DFT results

We ran DFT-r2SCAN on AuInS2 in R-3m and found that its atomic volume is 23.8 A^3/atom.
We ran DFT-HSE06 on CdCu2S2SiTe2 in C2 and found that its atomic volume is 23.5 A^3/atom.